Simulation summary

the aqueous reaction H3PO4 + Si(OH)3(OSiF(OH)2) → SiF(OH)2(OP(O)(OH)2) + Si(OH)4, undissociated molecules at 1 mol/L in pure water, no explicit solvent by ωB97M-V/C-PCM//B3LYP-D4 (remark: checked against only a few measurements) => free energy of reaction ΔGr (T = 25 °C) 17.3 kJ/mol
the aqueous reaction H13FSi9 (SMILES F[Si]12[SiH2][SiH]3[SiH2][SiH]([SiH2][SiH]1[SiH2]3)[SiH2]2) + H2O2 → H13FOSi9 (SMILES F[Si]12O[SiH2][SiH]3[SiH2][SiH]([SiH2][SiH]1[SiH2]3)[SiH2]2) + H2O, undissociated molecules at 1 mol/L in pure water, no explicit solvent by ωB97M-V/SMD//B3LYP-D4 (remark: checked against only a few measurements) => free energy of reaction ΔGr (T = 25 °C) -507.9 kJ/mol, electronic reaction energy ΔE -524.8 kJ/mol
reaction H2O2 + GeH2(GeH3)2 → H2O + GeH2(GeH3)(OGeH3) in aqueous solution, undissociated species, c = 1 mol/L, pure H2O as implicit solvent only by DLPNO-CCSD(T)/CBS//B3LYP-D4 plus ωB97M-V/SMD solvation (remark: checked against only a few measurements) => free energy of reaction ΔGr (T = 25 °C) -347.4 kJ/mol
the aqueous reaction Br2 + GaCl2(SbH2)(H2O) → SbH2Br + GaBrCl2(H2O), undissociated molecules at 1 mol/L in pure water, no explicit solvent by ωB97M-V/SMD//B3LYP-D4 (remark: checked against only a few measurements) => free energy of reaction ΔGr (T = 25 °C) -241.9 kJ/mol, electronic reaction energy ΔE -241.6 kJ/mol
reaction HOCl + GeH2(SiH3)2 → HCl + GeH2(SiH3)(OSiH3) in aqueous solution, undissociated species, c = 1 mol/L, pure H2O as implicit solvent only by LC-ωPBE-D3(BJ)/SMD//B3LYP-D4 (remark: checked against only a few measurements) => free energy of reaction ΔGr (T = 25 °C) -330.9 kJ/mol
the aqueous reaction Si(NH2)3(OSiH3) + H2O → Si(OH)(NH2)3 + SiH3(OH), undissociated molecules at 1 mol/L in pure water, no explicit solvent by PBE0-D3(BJ)/SMD//B3LYP-D4 (remark: checked against only a few measurements) => free energy of reaction ΔGr (T = 25 °C) 7.5 kJ/mol
the aqueous reaction H2O + SiH(SiH3)2(OSiH3) → Si(OH)(SiH3)2(OSiH3) + H2, undissociated molecules at 1 mol/L in pure water, no explicit solvent by ωB97M-V/SMD//B3LYP-D4 (remark: checked against only a few measurements) => free energy of reaction ΔGr (T = 25 °C) -73.6 kJ/mol, electronic reaction energy ΔE -61.5 kJ/mol
the aqueous reaction H2O2 + Sn(OH)3(OSi(OH)3) → Sn(OH)3(OOH) + Si(OH)4, undissociated molecules at 1 mol/L in pure water, no explicit solvent by DLPNO-CCSD(T)/CBS//B3LYP-D4 plus ωB97M-V/SMD solvation (remark: checked against only a few measurements) => free energy of reaction ΔGr (T = 25 °C) 15.1 kJ/mol